With vdW-DF2, we obtain for V₂CAs in No. 194 a lattice constant a of 3.204 Å and a lattice constant c of 11.538 Å. Measurements on V2CAs (P63/mmc) find a = 3.11, c = 11.3 Å (MAX phase).